{"compound": "CaAu₂F₁₂", "space_group": "P-4m2", "method": "HSE", "high-frequency dielectric constant": 2.41, "index of refraction": 1.55, "refractive index anisotropy (Δn)": 0.006, "normal-incidence reflectance below the band gap": 0.047, "electronic polarizability α_e [Å³ per formula unit]": 17.9}
{"compound": "Pr₃WO₆(BO₃)", "space_group": "P6₃", "method": "r²SCAN", "high-frequency dielectric constant": 4.15, "ε_ionic": 10.4, "index of refraction": 2.04, "refractive index anisotropy (Δn)": 0.017, "normal-incidence reflectance below the band gap": 0.117, "electronic polarizability α_e [Å³ per formula unit]": 22.7}